Computed values

YZrCoNiAl in Pmm2 by DFT-r2SCAN → volume per atom 17.2 Å³/atom
hexagonal AgAlY in P-6m2, neutral point defect Y_Ag, 36-atom supercell, referenced to the pure elements by r2SCAN+SOC (remark: doubtful: it includes the strain energy of another functional's geometry) → formation energy E_f 1.66 eV
(11-20)-oriented trigonal B2GaP2Sb surface in P3m1, 7.2 Å thick film by DFT-HSE06 → calculated E_gap 0.93 eV
trigonal C4Si3Ti in P3m1 by HISS → calculated largest gap near EF 1.868 eV, calculated highest occupied to lowest unoccupied eigenvalue gap 1.868 eV
cubic BCa2Rh6 in Fm-3m by DFT-r2SCAN → formation energy -0.37 eV/atom
orthorhombic Br2Yb in Pnnm by DFT-HSE06 (remark: doubtful: two programs disagree under PBEsol; 4f levels left out) → calculated min. direct gap 5.768 eV
rhombohedral CdInPSe in R3m by PET-MAD-S 1.6 (machine-learned potential) → Voigt–Reuss–Hill shear modulus 22.63 GPa, modulus of elasticity (Hill average) 59.93 GPa, Voigt-Reuss-Hill Poisson ratio ν_VRH 0.324, longitudinal sound speed in the polycrystalline material 4.107 km s⁻¹, transverse sound velocity vt of the polycrystalline aggregate 2.094 km s⁻¹, elastic Debye temperature θD 232.5 K
hexagonal AlRhU in P-62m by DFT-HSE06 → electronic DOS in a window of about ±0.4 eV centered on the Fermi energy 0.504 states/eV per atom, degree of spin polarisation around EF 6.33 %, largest on-site spin moment 1.988 μB [measured: ordered moment = 0.94 μB (ZrNiAl type, for U, polarized neutron diffraction)]
Sc7AlN8 in P2/m, neutral Sc vacancy (site 3 of 5), 32-atom cell by BEEF-vdW (remark: doubtful: the moment doesn't fit the electron count, so bands are partly filled on this k-mesh) → total spin moment per cell 1.436 μB, largest on-site spin moment 0.195 μB
monoclinic Al7Co5Pt2 in P2/m by DFT (LDA) → total magnetic moment per atom 0.14 μ_B/atom
trigonal AuNiRhZn3Zr3 in P3 by DFT-r2SCAN → electronic DOS in a window of about ±0.4 eV centered on the Fermi energy 0.612 states/eV per atom
(10-10)-oriented trigonal HfN2Ti surface in P-3m1, 6.2 Å thick film by DFT-r2SCAN → electronic DOS in a window of about ±0.2 eV centered on the Fermi energy 0.482 states/eV per atom